Calculated properties

AlMe2Cl adsorbed on bare θ-TaN(0001), ending in Ta, molecular adsorption, coverage 1.12 nm⁻²; vdW-DF2 (remark: the same calculation in r2SCAN+rVV10 missed its lab check; the surface is metastable, as it has a lower form; at best metastable, as a reacted form is lower in r2SCAN+rVV10); adsorption energy relative to half a free dimethylaluminum chloride molecule, [AlMe2Cl]2 -0.98 eV
AlMe2Cl on the clean (0001) surface of cobalt, molecular adsorption, coverage 1.19 nm⁻²; r2SCAN+rVV10 (remark: this method missed its lab check; partly dissociated, with a bond stretched by over 18%; at best metastable, as a reacted form is lower in r2SCAN+rVV10); adsorption energy relative to half a free dimethylaluminum chloride molecule, [AlMe2Cl]2 -1.04 eV
adsorbed O atom on the Ru(10-10) surface, 1.4 O atoms per nm², energetically preferred site; RPBE on rescaled rev-vdW-DF2 geometries (remark: the same calculation in rev-vdW-DF2 missed its lab check on pure metals); reaction energy for H2O(g) → O(ads) + H2(g) (negative if exothermic) -0.07 eV
AlMe2Cl adsorbed on GaN(0001), with three Cl for every four top Ga atoms, molecular adsorption, coverage 0.95 nm⁻²; r2SCAN+rVV10 (remark: not checked against measurements; the slab has an unscreened polarization field; at best metastable, as a reacted form is lower in r2SCAN+rVV10; a bond of the surface opens); adsorption energy relative to half a free dimethylaluminum chloride molecule, [AlMe2Cl]2 0.00 eV
one H2 molecule on free-standing graphene with a six-atom hole (one ring); HSE06-D3(BJ) on r2SCAN+rVV10 geometries (remark: r2SCAN+rVV10 missed its lab check on the few such cases measured; the molecule can also react with the sheet); energy of physisorption (negative if energetically favourable) -0.056 eV
AlMe3 adsorbed on bare anatase TiO2(001), coverage 0.78 per nm², intact; HSE06-D3//r2SCAN+rVV10 (remark: not checked against measurements; the real surface's reconstruction is left out; at best metastable, as a reacted form is lower in r2SCAN+rVV10; a bond of the surface opens); binding energy relative to ½ Al2Me6(g) (negative = more stable than the free dimer) -2.21 eV
AlMe3 adsorbed on Si(100)-(2×1), with one H on each dimer atom, coverage 0.85 per nm², intact; ωB97M-V//r2SCAN+rVV10 (remark: not checked against measurements); binding energy relative to ½ Al2Me6(g) (negative = more stable than the free dimer) -0.10 eV
AlMe3 adsorbed on α-quartz SiO2(0001) with 9.7 geminal silanols per nm², coverage 0.70 per nm², intact; r2SCAN+rVV10 (remark: this method missed its lab check); binding energy relative to ½ Al2Me6(g) (negative = more stable than the free dimer) -0.49 eV
AlCl3 on pristine WC(0001) with an outermost W layer, molecular adsorption, coverage 1.14 nm⁻²; rev-vdW-DF2 (remark: the same calculation in r2SCAN+rVV10 missed its lab check; at best metastable, as a reacted form is lower in r2SCAN+rVV10); adsorption energy using one-half the total energy of free Al2Cl6 as the zero -1.85 eV
adsorbed N atom on the Pt(111) surface, 2.1 N atoms per nm², energetically preferred site; BEEF-vdW on rescaled rev-vdW-DF2 geometries (remark: the same calculation in rev-vdW-DF2 missed its lab check on pure metals); energy of adsorption per nitrogen atom from NH3 gas with 3/2 H2 gas given off (negative for an exothermic process) 1.17 eV
AlMe3 adsorbed on a free monolayer of WS2, molecular adsorption, coverage 0.72 nm⁻²; r2SCAN+rVV10 (remark: not checked against measurements); binding energy relative to ½ Al2Me6(g) (negative = more stable than the free dimer) 0.03 eV
AlMe3 adsorbed on bare NiO(100), coverage 0.73 per nm², intact; r2SCAN+rVV10 (remark: not checked against measurements; no Hubbard U); binding energy relative to ½ Al2Me6(g) (negative = more stable than the free dimer) -1.81 eV
one He atom on free-standing graphene with a six-atom hole (one ring); HSE06-D3(BJ) on r2SCAN+rVV10 geometries (remark: r2SCAN+rVV10 missed its lab check on the few such cases measured); energy of physisorption (negative if energetically favourable) -0.020 eV
one Ar atom on free-standing graphene with a divacancy whose 4 rim atoms are replaced by N; RPBE-D3(0) on r2SCAN+rVV10 geometries (remark: r2SCAN+rVV10 missed its lab check on the few such cases measured); energy of physisorption (negative if energetically favourable) -0.098 eV
single Xe atom on freestanding graphene with one N-substituted nanopore (six-carbon ring removed, all 6 rim C atoms replaced); HSE06-D3(BJ) on r2SCAN+rVV10 geometries (remark: r2SCAN+rVV10 missed its lab check on the few such cases measured); energy of physisorption (negative if energetically favourable) -0.272 eV
atomic H on the Ru/Si-terminated CsCl-type RuSi(110) surface, 1.4 H atoms per nm², energetically preferred site; r2SCAN+rVV10 on rescaled rev-vdW-DF2 geometries (remark: the same calculation in rev-vdW-DF2 missed its lab check on pure metals); hydrogen adsorption energy E_ads referenced to gas-phase 1/2 H2 (negative values are exothermic) -0.28 eV